Simulation summary

Calculations on the (001) surface of Ti<sub>2</sub>Pd<sub>2</sub>InBi [#122] (half a plane of Pd termination above Ti<sub>2</sub>InBi) with DFT-r2SCAN yield a surface formation energy of 1.5 J/m2.
With DFT-r2SCAN, we obtain for the (001) surface of InCrO<sub>4</sub>F [#12] (F termination above InO<sub>2</sub>) a surface formation energy of 0.5 J/m2.
With DFT-r2SCAN, we obtain for the (001) surface of dicalcium ruthenate (Ca<sub>2</sub>RuO<sub>4</sub>) [#61] (O termination above Ca) a surface formation energy of 0.8 J/m2.
With r²SCAN+rVV10, we obtain for the (001) surface of BiScS<sub>3</sub> [#11] (S termination above Bi) a surface formation energy of 0.4 J/m2.
Calculations on the (-111) surface of C<sub>4</sub>H<sub>14</sub>Br<sub>4</sub>N<sub>2</sub>Pb [#2] (Br termination above HBr, 4 H, H<sub>2</sub>Br, H, C, HBr, N and C<sub>2</sub>NH<sub>3</sub>) with r²SCAN+rVV10 yield a surface formation energy of 0.2 J/m2.
Calculations on the (010) surface of RuSbAs [Pmn21] (ending in As over Ru) with DFT-r2SCAN yield a surface formation energy of 1.3 J/m2.
Calculations on the (001) surface of ScSbTe<sub>3</sub> [#62] (Te termination above Sb) with r²SCAN+rVV10 yield a surface formation energy of 0.2 J/m2.
With DFT-r2SCAN, we obtain for the (0001) surface of pentavanadium trisilicide (V<sub>5</sub>Si<sub>3</sub>) [#193] (half a plane of V termination above V<sub>3</sub>Si<sub>3</sub>) a surface formation energy of 2.3 J/m2.